Simulation summary

triclinic C₁₈H₄Cl₄N₄S₄ (space group #2) | rVV10 (remark: doubtful) | electron effective mass 1.11 mₑ
cubic SnGe₅N₈ (space group #216) | GLLB-SC | electron effective mass 0.19 mₑ
C2H6Cl5TaSe (space group Cmc21) | HSE06+D3(BJ) (remark: doubtful) | electron effective mass 4.67 mₑ
cytosine monohydrate (C₄H₇N₃O₂) (space group #14) | rVV10 (remark: doubtful) | electron effective mass 7.71 mₑ
Li2SnO3 (space group Cmc21) | DFT-r2SCAN | electron effective mass 0.48 mₑ
tetragonal SiGeO₄ (space group #82) | DFT-HSE06 | electron effective mass 0.53 mₑ
trigonal In₂Mg₂S₃Te₂ (space group #164) | DFT-r2SCAN | electron effective mass 0.32 mₑ
triclinic Na₂H₁₆SO₁₂ (space group #2), +0.75% (001) biaxial strain | r2SCAN+D3(BJ) | electron effective mass 0.52 mₑ
rhombohedral Sc₄Sr₃O₉ (space group #146), fixed Sr₃Lu₄O₉ cell | DFT-PBEsol | electron effective mass 0.64 mₑ
Si3GeC2 (space group Cmc21), +1% uniaxial strain along [100] | DFT (LDA) | electron effective mass 0.31 mₑ
hexagonal Sb₂O₃ (space group #186), pressurized to 8 GPa | DFT-r2SCAN | electron effective mass 0.39 mₑ
orthorhombic Cd₂Mg₂SSe₂Te (space group #38) | OFR2 | electron effective mass 0.16 mₑ
orthorhombic AgC₆F₅ (space group #63) | HSE06+D3 | electron effective mass 1.47 mₑ
triclinic C₁₃H₆Se₁₂ (space group #2) | PBEsol+D3(BJ) (remark: doubtful: the gap is so narrow that the bands may be inverted) | electron effective mass 1.84 mₑ
cubic Kr (space group #225), pressurized to 8 GPa | MS1 | electron effective mass 0.36 mₑ [experiment: Kr (solid, Fm-3m) at ambient pressure: electron mass = 0.5 m_e (from Wannier series of methyl iodide impurity, impurity absorption spectra)]
trigonal CdBe₄Se₅ (space group #156) | DFT-HSE06 | electron effective mass 0.49 mₑ
tetragonal CdBa₂Se₂F₂ (space group #115), [100], [001] shear strain component = +3.6% | DFT-PBEsol | electron effective mass 0.29 mₑ
triclinic C₆H₄FNO₂ (space group #2), pressurized to 1.5 GPa | r2SCAN+D3(BJ)-ATM | electron effective mass 1.84 mₑ
tetragonal TiZrO₄ (space group #113), +1% uniaxial deformation along [001] | DFT-HSE06 (remark: doubtful) | electron effective mass 1.21 mₑ
monoclinic C₆H₃I₃ (space group #15) | r2SCAN+D3(BJ) | electron effective mass 0.88 mₑ
triclinic C₄H₁₂P₁₀S₈ (space group #2), pressurized to 2 GPa | HSE06+D3 | electron effective mass 1.29 mₑ
C17H15NO4 (space group P1), -2% biaxial strain in the (001) plane | r2SCAN+D3(BJ) (remark: doubtful) | electron effective mass 4.68 mₑ
tetragonal SnMg₂SiAs₄ (space group #82), +2% equibiaxial strain in (100), other strain components zero | DFT (LDA) | electron effective mass 0.08 mₑ
cubic BaCsH₃ (space group #221) | DFT-r2SCAN | electron effective mass 0.51 mₑ
monoclinic C₁₄H₈S₂ (space group #14) | mBEEF | electron effective mass 2.28 mₑ
Ga4Al3NP6 (space group R3m) | DFT-r2SCAN | electron effective mass 0.25 mₑ
C30H12O4 (space group P-1), at 8 GPa | r2SCAN+D3(BJ) | electron effective mass 1.74 mₑ
orthorhombic NaCs₃Se₄ (space group #71) | AM05 | electron effective mass 0.40 mₑ
Se2S (space group P1), -2.4% biaxial strain in the (001) plane | DFT (LDA) | electron effective mass 0.40 mₑ
SrMgYTaO6 (space group F-43m), on the lattice of BaMgYTaO6 | DFT-PBEsol | electron effective mass 0.86 mₑ
Cu2InGaS4 (space group I-42m), at 4.5 GPa | DFT-PBEsol | electron effective mass 0.09 mₑ
CO2 (space group P42/mnm) | r2SCAN+rVV10 | electron effective mass 0.70 mₑ